Simulation summary

Compound & System & Functional & ΔE$_{ZPE}$ of the intrinsic activation barrier (adsorbed state → TS) [eV] & ZPE correction to the apparent activation barrier, measured from the separated reactants [eV] & Zero-point energy correction to the adsorption energy before reaction [eV] & Zero-point energy correction to the reaction energy from the separated reactants to the product [eV] \\
\hline
otherwise H-passivated Ge(001)-2×1 surface & reaction GeH4(g) → GeH3* + H* (dissociative adsorption) at the two atoms of one dimer (bare Ge and bare Ge), 2.56 nm² simulation cell & r2SCAN+rVV10 & -0.05 & -0.03 & 0.02 & 0.03 \\